According to harmonic transition-state theory on RPBE//rev-vdW-DF2, the conversion of adsorbed (CH3)3CNH2 to adsorbed CH3C(CH2)(CH3)NH2 plus adsorbed hydrogen on Rh(111) covered beforehand by 1.3 hfac per nm² (1.57 nm² cell, hfac: hexafluoroacetylacetonate) (remark: any barrier to entering the layer is left out; may be too fast, as any rise to the separated fragments isn't counted) has a log10 of the unblocked reaction probability per gas-surface encounter at 300 °C (no blocking by the layer) of -8.1.

At the r²SCAN level, near-interface O vacancy in HfSiO4/Si(001) (2.7 Å into the amorphous HfSiO4 from interface 1, the upper (001) face of Si against HfSiO4, total charge 0, reaction: the O vacancy + H2 → 2 H on its cations) (remark: one path at one site in one model; the end differs between HSE06 and r2SCAN; not checked against measurements) shows a reverse energy barrier of 1.12 eV and an energy of the final state relative to the initial state of -0.49 eV.